Calculated properties

Compound & Symmetry & System & Functional & Remark & Result \\
\hline
Mg3BN3 & P4/mmm & Na substituting for Mg (5-fold site), 1 in 24 & OFR2 & doubtful & cell spin magnetic moment 0.333 μ_B; maximum atom-resolved spin moment 0.133 μ_B \\
orthorhombic Sr$_{2}$CaNAs & No. 74 & carbon incorporated on the arsenic sublattice, substituted fraction x = 1/6 & r2SCAN+D3(BJ) & - & cell spin magnetic moment 1 μ_B; maximum atom-resolved spin moment 0.726 μ_B \\
RuNi6Cu & P4/mmm & neutral Cu-on-Ru antisite, 32-atom cell & vdW-DF2 & doubtful & cell spin magnetic moment 6.536 μ_B \\
orthorhombic ScZnRhO$_{4}$ & No. 74 & neutral zinc monovacancy, cell size N$_{atoms}$ = 28 & LDA & doubtful: the moment doesn't fit the electron count, so bands are partly filled on this k-mesh & cell spin magnetic moment 0.904 μ_B; maximum atom-resolved spin moment 0.198 μ_B \\
monoclinic CsNiC$_{3}$N$_{3}$S$_{3}$ & No. 14 & neutral carbon monovacancy (site 3 of 3), cell size N$_{atoms}$ = 44 & PBEsol & - & cell spin magnetic moment 6 μ_B; maximum atom-resolved spin moment 1.420 μ_B \\
tetragonal SnGe$_{5}$N$_{8}$ & No. 82 & neutral germanium monovacancy (site 2 of 2), cell size N$_{atoms}$ = 28 & PBEsol & - & cell spin magnetic moment 4.001 μ_B; maximum atom-resolved spin moment 0.451 μ_B \\
tetragonal Rh$_{3}$Ni & No. 139 & neutral rhodium monovacancy (site 1 of 2), cell size N$_{atoms}$ = 32 & r2SCAN & doubtful & cell spin magnetic moment 15.72 μ_B \\
antiperovskite Na$_{3}$TeH & - & neutral hydrogen monovacancy, cell size N$_{atoms}$ = 40 & vdW-DF2 & - & cell spin magnetic moment 1 μ_B; maximum atom-resolved spin moment 0.114 μ_B \\
HfI4 & P-1 & neutral H interstitial, 30-atom cell & r2SCAN+D3(BJ) & - & cell spin magnetic moment 1 μ_B; maximum atom-resolved spin moment 0.256 μ_B \\
trigonal Cs$_{2}$LaLuS$_{4}$ & No. 164 & neutral hydrogen at an interstitial site, cell size N$_{atoms}$ = 32 & r2SCAN+rVV10 & - & cell spin magnetic moment 1 μ_B; maximum atom-resolved spin moment 0.155 μ_B \\
trigonal Ga$_{4}$PAs$_{3}$ & No. 156 & neutral phosphorus on the gallium site (site 7 of 8), cell size N$_{atoms}$ = 48 & BEEF-vdW & - & cell spin magnetic moment 0.001 μ_B; maximum atom-resolved spin moment 0.000 μ_B \\
triclinic RbAg$_{3}$Te$_{2}$ & No. 2 & manganese incorporated on the silver sublattice (next to 7 Ag and 3 Te), substituted fraction x = 1/18 & TM & doubtful: the moment doesn't fit the electron count, so bands are partly filled on this k-mesh & cell spin magnetic moment 4.25 μ_B; maximum atom-resolved spin moment 3.891 μ_B \\
InAlTe3 & Cc & Cd substituting for Al, 1 in 6 & BLYP+D3(BJ) & doubtful: the moment doesn't fit the electron count, so bands are partly filled on this k-mesh & cell spin magnetic moment 0.535 μ_B; maximum atom-resolved spin moment 0.203 μ_B \\
Hg2Zn4S3Se3 & P1 & neutral Zn vacancy (site 1 of 4), 24-atom cell & PBEsol & doubtful & cell spin magnetic moment 0.404 μ_B; maximum atom-resolved spin moment 0.058 μ_B \\
monoclinic CaLa$_{2}$RuO$_{6}$ & No. 14 & neutral native lanthanum interstitial, cell size N$_{atoms}$ = 40 & PBEsol & - & cell spin magnetic moment 5 μ_B; maximum atom-resolved spin moment 1.148 μ_B \\
MnSeO4 & Pnma & N substituting for O (2-fold site), 6.25% N & LDA & not the ground state & cell spin magnetic moment 19 μ_B; maximum atom-resolved spin moment 4.774 μ_B \\
BaVO3Cl & Pnma & F substituting for O (2-fold site), 1 in 24 & r2SCAN & - & cell spin magnetic moment 1 μ_B; maximum atom-resolved spin moment 0.788 μ_B \\
triclinic H$_{2}$InAsO$_{5}$ & No. 2 & cadmium incorporated on the indium sublattice, substituted fraction x = 1/4 & LDA & - & cell spin magnetic moment 1 μ_B; maximum atom-resolved spin moment 0.478 μ_B \\
monoclinic strontium dialuminate & No. 15 & lead incorporated on the aluminum sublattice (site 1 of 2), substituted fraction x = 1/16 & r2SCAN & - & cell spin magnetic moment 1 μ_B; maximum atom-resolved spin moment 0.268 μ_B \\
monoclinic Mg$_{2}$ZnS$_{3}$ & No. 9 & indium incorporated on the zinc sublattice, substituted fraction x = 1/6 & LDA & doubtful: the moment doesn't fit the electron count, so bands are partly filled on this k-mesh & cell spin magnetic moment 0.889 μ_B; maximum atom-resolved spin moment 0.377 μ_B \\
orthorhombic Cs$_{2}$TeOF$_{4}$ & No. 63 & neutral cesium monovacancy (5-fold site), cell size N$_{atoms}$ = 32 & r2SCAN & - & cell spin magnetic moment 1 μ_B; maximum atom-resolved spin moment 0.140 μ_B \\
rhombohedral Sr$_{2}$PAt & No. 166 & neutral astatine on the phosphorus site, cell size N$_{atoms}$ = 28 & PBEsol & - & cell spin magnetic moment 0.002 μ_B; maximum atom-resolved spin moment 0.000 μ_B \\
hexagonal TaMnB$_{4}$ & No. 191 & neutral boron on the manganese site, cell size N$_{atoms}$ = 48 & PBEsol & doubtful & cell spin magnetic moment 3.753 μ_B \\
cubic Ra$_{2}$IrNiO$_{6}$ & No. 225 & neutral oxygen monovacancy, cell size N$_{atoms}$ = 30 & N12 & doubtful: the moment doesn't fit the electron count, so bands are partly filled on this k-mesh & cell spin magnetic moment 6.179 μ_B; maximum atom-resolved spin moment 1.261 μ_B \\
CsKPdH2 & I4mm & neutral H vacancy (5-fold site), 25-atom cell & MS-PBEl & - & cell spin magnetic moment 1 μ_B; maximum atom-resolved spin moment 0.162 μ_B \\
rhombohedral CdZn$_{6}$S$_{7}$ & No. 160 & bismuth incorporated on the zinc sublattice (site 2 of 6), substituted fraction x = 1/18 & r2SCAN+D4 & - & cell spin magnetic moment 1 μ_B; maximum atom-resolved spin moment 0.307 μ_B \\
Mo₂SSeTe₂ & No. 6 & S(Mo)⁰ defect (next to 1 S, 1 Se and 4 Te), 36-atom host supercell & LDA & - & cell spin magnetic moment 0.000 μ_B; maximum atom-resolved spin moment 0.000 μ_B \\
cubic HfVCo$_{4}$ & No. 216 & scandium incorporated on the hafnium sublattice, substituted fraction x = 1/4 & OFR2 & doubtful & cell spin magnetic moment 20.24 μ_B \\
Cu2Ga2S3Te & C2 & As substituting for S (site 1 of 2), 1 in 12 & r2SCAN & doubtful & cell spin magnetic moment 0.282 μ_B; maximum atom-resolved spin moment 0.059 μ_B \\
Na3Ca3AlSb4 & P63mc & Lu substituting for Ca, 1 in 12 & HSE06 & doubtful & cell spin magnetic moment 0.500 μ_B; maximum atom-resolved spin moment 0.095 μ_B \\
In4As3Sb & I-42m & Sn substituting for As (site 2 of 2), 1 in 12 & r2SCAN & doubtful & cell spin magnetic moment 0.288 μ_B; maximum atom-resolved spin moment 0.060 μ_B \\
monoclinic RbVP$_{2}$S$_{7}$ & No. 5 & neutral native vanadium interstitial, cell size N$_{atoms}$ = 33 & PBEsol & - & cell spin magnetic moment 5 μ_B; maximum atom-resolved spin moment 1.613 μ_B \\